Computed values

[LAK on r2SCAN geometries] a-GaZnO (Ga:Zn = 1:1), Ga atom (bonded to 4 O; 3.42 Å from the defect) at an O vacancy holding one H (charge -1; as H on metal; the missing O was bonded to 1 Ga and 2 Zn; nearest metals Zn at 1.5 Å, Zn at 2.1 Å, Ga at 2.7 Å, Ga at 2.9 Å and Ga at 3.4 Å) (remark: such values missed their lab check; a learned potential made the glass; metals trap two of the electrons): quadrupole coupling C_Q of ⁷¹Ga = 9.0 MHz
[LAK on r2SCAN geometries] a-InGaZnO4 (cooling rate 270 K/ps), Ga atom (neighbours O at 1.83, 1.85, 1.85 and 1.87 Å; nearest metal Ga at 3.02 Å; 2.35 Å from the defect) at interstitial H (charge +1; as a hydroxyl; nearest metals Ga at 2.4 Å, Zn at 2.5 Å, Ga at 3.2 Å, Ga at 3.3 Å and In at 3.4 Å) (remark: such values missed their lab check; a learned potential made the glass): quadrupole coupling C_Q of ⁷¹Ga = -13.1 MHz, field-gradient asymmetry η = 0.77
[HSE06 on r2SCAN geometries] a-InGaO (In:Ga = 1:5), Ga atom (bonded to 5 O; to 4 O without the defect; 3.94 Å from the defect) at interstitial H (charge +1; as a hydroxyl; nearest metals Ga at 2.4 Å, Ga at 2.6 Å, Ga at 2.9 Å, Ga at 2.9 Å and In at 3.1 Å) (remark: such values missed their lab check; a learned potential made the glass; includes a lasting rearrangement of the glass; the sign means little, as η is near 1): quadrupole coupling C_Q of ⁷¹Ga = 14.7 MHz
[HSE06 on r2SCAN geometries] amorphous 2:3:1 indium-gallium-zinc oxide, Ga atom (bonded to 4 O; 3.85 Å from the defect) at an O vacancy holding two H (charge 0; as two H on metals; the missing O was bonded to 1 In, 2 Ga and 1 Zn; nearest metals Ga at 2.0 Å, Ga at 2.2 Å, In at 2.3 Å, Zn at 2.8 Å and Ga at 3.4 Å) (remark: such values missed their lab check; a learned potential made the glass): quadrupole coupling C_Q of ⁷¹Ga = -16.2 MHz
[HSE06 on r2SCAN geometries] amorphous In-Ga oxide (In:Ga = 1:2), Ga atom (bonded to 4 O; 3.89 Å from the defect) at interstitial H (charge -1; as a hydroxyl; nearest metals Ga at 2.4 Å, Ga at 2.4 Å, Ga at 2.5 Å, In at 2.6 Å and Ga at 3.1 Å) (remark: such values missed their lab check; a learned potential made the glass; metals trap two of the electrons, and in HSE06 such forms are almost never as stable as charge +1; includes a lasting rearrangement of the glass): quadrupole coupling C_Q of ⁷¹Ga = -11.5 MHz
[r2SCAN] amorphous Ga-Zn oxide (Ga:Zn = 1:2), Ga atom (bonded to 4 O; 3.13 Å from the defect) at interstitial H (charge -1; as H on metal; nearest metals Zn at 1.7 Å, Zn at 1.7 Å, Zn at 2.6 Å, Ga at 2.7 Å and Zn at 2.7 Å) (remark: such values missed their lab check; a learned potential made the glass; usually not the lowest form at this charge): quadrupole coupling C_Q of ⁷¹Ga = 25.1 MHz, field-gradient asymmetry η = 0.64
[HSE06 on r2SCAN geometries] amorphous 1:2:1 indium-gallium-zinc oxide, Ga atom (bonded to 4 O; 2.72 Å from the defect) at interstitial H (charge -1; as H on metal; nearest metals Ga at 1.6 Å, Ga at 2.7 Å, Ga at 2.9 Å, Zn at 3.2 Å and Zn at 3.4 Å) (remark: such values missed their lab check; a learned potential made the glass; usually not the lowest form at this charge): quadrupole coupling C_Q of ⁷¹Ga = -16.8 MHz
[r2SCAN] amorphous 1:4:1 indium-gallium-zinc oxide, Ga atom (bonded to 4 O; 3.77 Å from the defect) at an O vacancy (charge 0; the missing O was bonded to 1 Ga and 2 Zn; nearest metals Zn at 1.5 Å, Ga at 1.7 Å, Zn at 1.9 Å, Ga at 3.2 Å and In at 3.6 Å) (remark: such values missed their lab check; a learned potential made the glass; includes a lasting rearrangement of the glass; the sign means little, as η is near 1): quadrupole coupling C_Q of ⁷¹Ga = -24.3 MHz, field-gradient asymmetry η = 0.94
[HSE06 on r2SCAN geometries] glassy Ga2O3, Ga atom (bonded to 5 O at 1.84 to 2.25 Å), quenched, defect-free, sample ID 6 (remark: such values missed their lab check; a learned potential made the glass): quadrupole coupling C_Q of ⁷¹Ga = -12.6 MHz
[LAK on r2SCAN geometries] amorphous Ga-Zn oxide (Ga:Zn = 2:1), Ga atom (neighbours O at 1.86, 1.87 and 1.98 Å; H at 1.54 Å; nearest metal Ga at 2.83 Å; 1.54 Å from the defect) at interstitial H (charge -1; as H on metal; nearest metals Ga at 1.5 Å, Ga at 3.3 Å, Zn at 3.3 Å, Ga at 3.3 Å and Ga at 3.4 Å) (remark: such values missed their lab check; a learned potential made the glass; usually not the lowest form at this charge; includes a lasting rearrangement of the glass): quadrupole coupling C_Q of ⁷¹Ga = -33.0 MHz, field-gradient asymmetry η = 0.81
[LAK on r2SCAN geometries] a-GaZnO (Ga:Zn = 5:1), Ga atom (bonded to 4 O; 3.29 Å from the defect) at interstitial H (charge -1; as a hydroxyl; nearest metals Ga at 2.4 Å, Ga at 2.5 Å, Ga at 2.8 Å, Ga at 3.0 Å and Ga at 3.2 Å) (remark: such values missed their lab check; a learned potential made the glass; metals trap two of the electrons; includes a lasting rearrangement of the glass): quadrupole coupling C_Q of ⁷¹Ga = 21.2 MHz
[r2SCAN] amorphous In-Ga-Zn oxide (In:Ga:Zn = 3:2:1), Ga atom (bonded to 4 O; 3.68 Å from the defect) at an O vacancy (charge 0; the missing O was bonded to 1 In, 1 Ga and 2 Zn; nearest metals In at 1.7 Å, Zn at 1.9 Å, Zn at 2.2 Å, Ga at 2.6 Å and In at 3.6 Å) (remark: such values missed their lab check; a learned potential made the glass; includes a lasting rearrangement of the glass): quadrupole coupling C_Q of ⁷¹Ga = 5.2 MHz, field-gradient asymmetry η = 0.34
[HSE06 on r2SCAN geometries] amorphous 1:3:6 indium-gallium-zinc oxide, Ga atom (bonded to 4 O; 3.40 Å from the defect) at interstitial H (charge -1; as H on metal; nearest metals Zn at 1.6 Å, Zn at 1.7 Å, Zn at 2.9 Å, Zn at 3.1 Å and Zn at 3.2 Å) (remark: such values missed their lab check; a learned potential made the glass; usually not the lowest form at this charge; includes a lasting rearrangement of the glass): quadrupole coupling C_Q of ⁷¹Ga = 16.5 MHz
[HSE06 on r2SCAN geometries] amorphous 1:1:2 indium-gallium-zinc oxide, Ga atom (bonded to 4 O; 3.52 Å from the defect) at interstitial H (charge -1; as H on metal; nearest metals Zn at 1.8 Å, Zn at 1.8 Å, Zn at 2.5 Å, Zn at 2.7 Å and In at 3.0 Å) (remark: such values missed their lab check; a learned potential made the glass; usually not the lowest form at this charge): quadrupole coupling C_Q of ⁷¹Ga = -12.0 MHz
[HSE06 on r2SCAN geometries] amorphous In-Ga oxide (In:Ga = 2:1), Ga atom (neighbours O at 1.82, 1.82, 1.85 and 1.95 Å; nearest metal In at 3.04 Å; 3.04 Å from the defect) at interstitial H (charge +1; as a hydroxyl; nearest metals In at 2.5 Å, In at 2.5 Å, In at 2.6 Å, In at 2.9 Å and Ga at 3.0 Å) (remark: such values missed their lab check; a learned potential made the glass): quadrupole coupling C_Q of ⁷¹Ga = -26.7 MHz, field-gradient asymmetry η = 0.70
[LAK on r2SCAN geometries] amorphous 2:1:1 indium-gallium-zinc oxide, Ga atom (bonded to 4 O; 3.73 Å from the defect) at an O vacancy holding one H (charge -1; as H on metal; the missing O was bonded to 3 In and 1 Zn; nearest metals Zn at 1.7 Å, In at 1.9 Å, In at 2.0 Å, In at 2.4 Å and Ga at 3.7 Å) (remark: such values missed their lab check; a learned potential made the glass; it may ionize in a larger cell; metals trap two of the electrons, and in HSE06 such forms are almost never as stable as charge +1): quadrupole coupling C_Q of ⁷¹Ga = -9.9 MHz
[HSE06 on r2SCAN geometries] amorphous 1:3:2 indium-gallium-zinc oxide, Ga atom (bonded to 4 O; 3.25 Å from the defect) (the 3rd highest in coupling of 3 such) at interstitial H (charge -1; as a hydroxyl; nearest metals Ga at 2.4 Å, Zn at 2.4 Å, In at 2.7 Å, Ga at 3.0 Å and Ga at 3.0 Å) (remark: such values missed their lab check; a learned potential made the glass; metals trap two of the electrons, and in HSE06 such forms are almost never as stable as charge +1; the sign means little, as η is near 1): quadrupole coupling C_Q of ⁷¹Ga = -19.5 MHz
[r2SCAN] a-InGaO (In:Ga = 1:1), Ga atom (bonded to 4 O; 3.83 Å from the defect) at interstitial H (charge +1; as a hydroxyl; nearest metals In at 2.4 Å, Ga at 2.4 Å, Ga at 2.5 Å, In at 2.6 Å and In at 3.8 Å) (remark: such values missed their lab check; a learned potential made the glass): quadrupole coupling C_Q of ⁷¹Ga = 16.8 MHz, field-gradient asymmetry η = 0.68